Calculated properties

Compound  Case  Functional  Remark  Result
the gas-phase ligand exchange IrCl3 + Al(C2H5)3 → Ir(C2H5)Cl2 + Al(C2H5)2Cl  -  ωB97X-D3(BJ)  a species has a lower, rearranged form  ΔS_r(T = 298 K, P = 1 bar) 5.8 J/(mol K); change in zero-point energy on reaction 4.3 kJ mol⁻¹
gas-phase oxidative addition Ru(cod)(CO)2 + H2O → RuH(cod)(OH)(CO)2  cod: 1,5-cyclooctadiene  ωB97X-D3(BJ)  -  ΔS_r(T = 298 K, P = 1 bar) -155.8 J/(mol K); change in zero-point energy on reaction 6.9 kJ mol⁻¹
the gas-phase reaction W(CO)5(PF3) → W(CO)4(PF3) + CO  -  PBE0-D3(BJ)  this method missed its lab check  reaction entropy change at 298 K, 1 bar 161 J/(mol K)
gas-phase formation of TaBr2F3 and HBr from TaBr3F2 and HF by protonolysis  -  ωB97X-D3(BJ)  -  ΔS_r(T = 298 K, P = 1 bar) 15.4 J/(mol K); change in zero-point energy on reaction -4.7 kJ mol⁻¹
gas-phase protolysis Ru(MeCp)2 + CH3OH → Ru(CH3O)(MeCp) + MeCpH  MeCpH: 1-methylcyclopentadiene  ωB97X-D3(BJ)  -  ΔS_r(T = 298 K, P = 1 bar) 47.4 J/(mol K); change in zero-point energy on reaction -4.7 kJ mol⁻¹
the gas-phase ligand exchange PtF6 + BCl3 → PtClF5 + BCl2F  -  ωB97X-D3(BJ)  -  ΔS_r(T = 298 K, P = 1 bar) 26.1 J/(mol K); change in zero-point energy on reaction 0.0 kJ mol⁻¹
gas-phase reaction Si(OCH3)3(CH2CH2CH3) + SiH3NHSiH3 → Si(OCH3)2(N(SiH3)2)(CH2CH2CH3) + CH3OH  second reactant: a molecular model of an imide bridge; surface modeled: silicon nitride  ωB97X-D3(BJ)  -  ΔS_r(T = 298 K, P = 1 bar) -23.3 J/(mol K)
protolytic ligand substitution of RhCl3(g) with HN(CH3)2(g) that produces Rh(N(CH3)2)Cl2(g) and releases HCl(g)  -  ωB97X-D3(BJ)  a ground state's spin is unsure  ΔS_r(T = 298 K, P = 1 bar) -1.4 J/(mol K); change in zero-point energy on reaction -14.9 kJ mol⁻¹